DFT results

substitutional Cl on the O site in amorphous In-Zn-O (In:Zn = 1:2), at an O site originally bonded to Zn at 1.87 Å, Zn at 1.89 Å, In at 2.13 Å, Fermi level at the conduction band minimum, against ½Cl2 and ½O2
functional: r2SCAN
remark: a learned potential made the glass; not checked against measurements; one site in one model
charged-state formation energy (q = +1): 0.52 eV

atomic H on O-precovered Mo(110) (11.4 O/nm²), 1.75 nm² cell
functional: rev-vdW-DF2
remark: this method missed its lab check on clean surfaces; the layer has a lower arrangement that the search missed
ΔE_form, H2(g) reference: -0.43 eV

CH3NH on Rh(111)
functional: rev-vdW-DF2
remark: this method missed its lab check
formation energy relative to CH4(g), NH3(g) and H2(g): 0.33 eV

O_i in a-In-Ga-Zn-O (In:Ga:Zn = 2:1:3), at a site where it rests at charge 0 as a peroxide ion, with O bonded to Zn at 1.90 Å, Zn at 2.05 Å, and O bonded to Zn at 2.08 Å, Zn at 2.12 Å, In at 2.14 Å, Fermi level at the conduction band minimum, against ½O2
functional: HSE06 (relaxed in HSE06)
remark: a learned potential made the glass; not checked against measurements, and a related check on crystals missed; one site in one model
charged-state formation energy (q = 0): 0.85 eV
charged-state formation energy (q = -1): 0.02 eV
charged-state formation energy (q = -2): -1.17 eV

CH3N(C)CH(O)CHN(C)CH3 on Co(0001)
functional: optB88-vdW//rev-vdW-DF2
remark: the same calculation in rev-vdW-DF2 missed its lab check
formation energy relative to CH4(g), NH3(g), H2O(g) and H2(g): 7.28 eV

interstitial F in amorphous InGaZnO4 (cooled at 270 K/ps), at a site where it rests at charge -1 as a fluoride ion, with F bonded to Ga at 1.97 Å, Ga at 2.03 Å, Fermi level at the conduction band minimum, against ½F2
functional: HISS
remark: a learned potential made the glass; not checked against measurements; one site in one model
charged-state formation energy (q = -1): -4.05 eV

a Ga vacancy near the interface of Al2O3 on GaN(0001), 3.4 Å into the GaN from interface 1, the Ga face, (0001), of GaN against Al2O3, at a site bonded to 4 N, Fermi level at the VBM of GaN, against α-Ga
functional: r2SCAN
remark: one site in one model; not checked against measurements
ΔH_f (q = 0): 7.40 eV
ΔH_f (q = -1): 8.47 eV
ΔH_f (q = -2): 9.81 eV

Cl on O's site in amorphous In-Ga-Zn oxide (In:Ga:Zn = 3:2:1), at an O site originally bonded to Ga at 1.84 Å, In at 2.08 Å, In at 2.11 Å, Fermi level at the conduction band minimum, against ½Cl2 and ½O2
functional: HISS
remark: a learned potential made the glass; not checked against measurements; one site in one model
charged-state formation energy (q = +1): 2.22 eV

CH2CHCHC on Ir(111)
functional: r²SCAN+rVV10//rev-vdW-DF2
remark: the same calculation in rev-vdW-DF2 missed its lab check
formation energy relative to CH4(g) and H2(g): 3.33 eV

SiClF adsorbed on Ru/Si-terminated CsCl-type RuSi(110)
functional: rev-vdW-DF2
remark: this method missed its lab check
formation energy relative to HF(g), SiH4(g), HCl(g) and H2(g): -3.07 eV

CH3CH2C adsorbed on Ru(10-15)
functional: RPBE//rev-vdW-DF2
remark: the same calculation in rev-vdW-DF2 missed its lab check
formation energy relative to CH4(g) and H2(g): 2.62 eV

CH3C(C)O(ads) on RuAl(100) with Al termination
functional: RPBE//rev-vdW-DF2
remark: the same calculation in rev-vdW-DF2 missed its lab check
formation energy relative to CH4(g), H2O(g) and H2(g): 3.36 eV

interstitial O2 in amorphous InGaZnO_x (In:Ga:Zn = 2:1:2), at a site beside a void where it rests at charge 0 as a triplet O2 molecule, with O bonded to no metal, and O bonded to no metal, Fermi level at the conduction band minimum, against O2 gas
functional: HISS
remark: a learned potential made the glass; not checked against measurements, and a related check on crystals missed; without dispersion; one site in one model
charged-state formation energy (q = 0): 0.37 eV
charged-state formation energy (q = -1): -0.30 eV
charged-state formation energy (q = -2): -0.41 eV

interstitial O near the a-Al2O3/a-InGaZnO4 interface, 5.3 Å into the amorphous InGaZnO4 from interface 2, bonded to 1 Ga + 1 O + 1 Zn at charge +2, bonded to 1 Ga + 2 In at charge -2, Fermi level at the VBM of amorphous InGaZnO4, against O2 molecules
functional: r2SCAN
remark: one site in one model; the defect moves or rebonds away from this site; its depth differs with its charge; not checked against measurements
ΔH_f (q = +2): 0.47 eV

interstitial molecular N2 in amorphous indium gallium oxide (In:Ga = 2:1), at a site beside a void where it rests at charge 0 as an N2 molecule, with N bonded to no metal, and N bonded to In at 2.35 Å, Fermi level at the conduction band minimum, against N2 gas
functional: r2SCAN
remark: a learned potential made the glass; not checked against measurements; without dispersion; one site in one model
charged-state formation energy (q = 0): 1.17 eV

MoI2(ads) on Si-terminated MoSi2(112), tetragonal phase
functional: rev-vdW-DF2
remark: this method missed its lab check
formation energy referenced to solid Mo and gas-phase HI and H2: -3.35 eV